pristine Cu(111), inhibitor layer of (dimethylamino)trimethylsilane (bound by SiMe3(NMe2) → SiC5H14N* + ½ H2), A = 1.48 nm² per cell
functional: optB88-vdW//r²SCAN+rVV10
remark: r2SCAN+rVV10 missed its lab check on layers' densities and losses; the full layer is unfavourable at 200 °C and 100 Pa; the full layer's count is a toss-up; this layer may not form
ΔE per molecule added, θ = 2 → 2.7 nm⁻²: 0.06 eV
ΔE per molecule added, θ = 2.7 → 3.4 nm⁻²: 1.54 eV

F-covered Rh(111) (4.0 F atoms per nm² on the terrace), etch step *RhF3 + *F → RhF4(g) (the Rh is an adatom, and takes F from the terrace), surface area of 0.99 nm² per cell
functional: RPBE//r²SCAN+rVV10
remark: not checked against measurements; a higher saddle may lie on the way; its electronic state is in doubt; r2SCAN+rVV10's magnetism here may be an artefact
activation barrier: 0.42 eV
reverse barrier height referenced to the adsorbed products: 0.41 eV